First-principles data

## process HOCl + Si(SiH3)4 → HCl + Si(SiH3)3(OSiH3) in the aqueous phase, 1 mol dm⁻³ in pure water, undissociated forms, no explicit solvent
LC-ωPBE-D3(BJ)/SMD//B3LYP-D4 results
remark: checked against only a few measurements
G(products) − G(reactants) at 25 °C: -373.0 kJ mol⁻¹

## reaction HF + Ti(OH)3(OTiF2(OH)) → TiF3(OH) + Ti(OH)4 in aqueous solution, 1 mol dm⁻³ in pure water, undissociated forms, no explicit solvent
PBE0-D3(BJ)/SMD//B3LYP-D4 results
remark: checked against only a few measurements; the continuum hydrates HF too weakly
G(products) − G(reactants) at 25 °C: -19.0 kJ mol⁻¹

## process CH3C(O)OOH + SiH(CH3)3 → CH3COOH + Si(OH)(CH3)3 in the aqueous phase, 1 mol dm⁻³ in pure water, undissociated forms, no explicit solvent
PBE0-D3(BJ)/SMD//B3LYP-D4 results
remark: checked against only a few measurements
G(products) − G(reactants) at 25 °C: -429.4 kJ mol⁻¹

## aqueous reaction H2O + C6H8O3Si (SMILES O[Si](O)(O)c1ccccc1) → Si(OH)4 + C6H6 (SMILES c1ccccc1), 1 mol dm⁻³ in pure water, undissociated forms, no explicit solvent
PBE0-D3(BJ)/SMD//B3LYP-D4 results
remark: checked against only a few measurements
G(products) − G(reactants) at 25 °C: -103.7 kJ mol⁻¹

## process HF + SiH2(OH)(SiH3) → SiHF(OH)(SiH3) + H2 in the aqueous phase, 1 mol dm⁻³ in pure water, undissociated forms, no explicit solvent
ωB97M-V/C-PCM//B3LYP-D4 results
remark: checked against only a few measurements
G(products) − G(reactants) at 25 °C: -117.6 kJ mol⁻¹